{"formula": "reaction RuHCl2(g) + e⁻ → RuCl2⁻(g) + H(g)", "xc": "CCSD(T)//ωB97X-D3(BJ)", "remark": "not checked against measurements", "thermochemical threshold at 0 K [eV]": -0.36}
{"formula": "gas-phase dissociative electron attachment e⁻ + SnMeI → SnI⁻ + CH3", "xc": "PBE0-D3(BJ)//ωB97X-D3(BJ)", "remark": "not checked against measurements", "thermochemical threshold at 0 K [eV]": 0.72}